{"formula": "Re on Cu's site in amorphous Cu50Ta50", "case": "mean over sites", "xc": "r2SCAN", "remark": "not checked against measurements; a learned potential made the glass; only 2 sites gave a value; sites were chosen for an easy hop of the host's atom", "impurity–vacancy binding energy with a neighboring V_Cu (positive values mean attraction) [eV]": 0.05, "jump barrier into an adjacent copper vacancy [eV]": 0.82}